DFT results

[r²SCAN] Ba2B2O5 (P21/c): nearest neighbours (B–O) = 1.35 Å, nearest neighbours (Ba–O) = 2.61 Å
[r²SCAN] IrTaHf (Pmmn): nearest neighbours (Ta–Ir) = 2.66 Å, nearest neighbours (Hf–Ir) = 2.74 Å
[r2SCAN+rVV10] NiU2Sb4 (P-4m2): nearest neighbours (Ni–Sb) = 2.51 Å, nearest neighbours (U–Ni) = 3.04 Å, nearest neighbours (Sb–Sb) = 3.06 Å
[r²SCAN] GaCaSi (P6_3/mmc): nearest neighbours (Ga–Si) = 2.37 Å, nearest neighbours (Ca–Ga) = 3.10 Å, nearest neighbours (Ca–Si) = 3.14 Å